Simulation summary

We ran harmonic transition-state theory on RPBE//rev-vdW-DF2 on the formation of Hacac* and Ru(acac)* from Ru(acac)2* and H* on Ru(10-15) (Hacac: acetylacetone (enol), acac: acetylacetonate) (remark: close to its periodic image, so may depend on the cell's size) and found that its log10 of the forward rate coefficient in s⁻¹ per surface site at 200 °C, for unit coverages of the reactants is 1.0, its log10 of the forward rate coefficient in s⁻¹ per surface site at 300 °C, for unit coverages of the reactants is 3.3, its log10 of the forward rate coefficient in s⁻¹ per surface site at 400 °C, for unit coverages of the reactants is 4.9 and its log10 k$_{b}$ (s⁻¹ per site, unit coverages) at 300 °C is 3.9. We ran harmonic transition-state theory on RPBE//rev-vdW-DF2 on the ALD surface step MoO$_{2}$Cl$_{2}$* + B* → MoO$_{2}$Cl* + BCl* on Mo(110) with 23.2 nm⁻² of preadsorbed B (1.12 nm² cell) (remark: the barrier may be far too high, as the path may not begin at the reactant's lowest pose; may be too fast, as any rise to the separated fragments isn't counted) and found that its log10 of the forward rate coefficient in s⁻¹ per surface site at 200 °C, for unit coverages of the reactants is -5.8, its log10 of the forward rate coefficient in s⁻¹ per surface site at 300 °C, for unit coverages of the reactants is -2.3 and its log10 of the forward rate coefficient in s⁻¹ per surface site at 400 °C, for unit coverages of the reactants is 0.1. When the reaction CH3C(O)CHCHCHCH* + O* → CH3C(O)CHCHCHC* + OH* on Rh(211) is calculated with harmonic transition-state theory on r2SCAN+rVV10//rev-vdW-DF2 (remark: the same calculation in rev-vdW-DF2 missed its lab check on barriers; the slab's lower magnetic state isn't used), the log10 of the forward rate coefficient in s⁻¹ per surface site at 200 °C, for unit coverages of the reactants is 7.4, the log10 of the forward rate coefficient in s⁻¹ per surface site at 300 °C, for unit coverages of the reactants is 8.4, the log10 of the forward rate coefficient in s⁻¹ per surface site at 400 °C, for unit coverages of the reactants is 9.1 and the log10 k$_{b}$ (s⁻¹ per site, unit coverages) at 300 °C is 1.1. We ran harmonic transition-state theory on optB88-vdW//rev-vdW-DF2 on the CH$_{3}$C(CH$_{3}$)NC(CH$_{3}$)N* fragmentation step giving CH$_{3}$C(CH$_{3}$)N* + CH$_{3}$CN* on a CoSi(100) slab with an Co/Si mixed termination (remark: the same calculation in rev-vdW-DF2 missed its lab check on barriers) and found that its log10 of the forward rate constant in s⁻¹ at 200 °C is 6.9, its log10 of the forward rate constant in s⁻¹ at 300 °C is 7.9, its log10 of the forward rate constant in s⁻¹ at 400 °C is 8.6 and its log10 k$_{b}$ (s⁻¹ per site, unit coverages) at 300 °C is 2.8.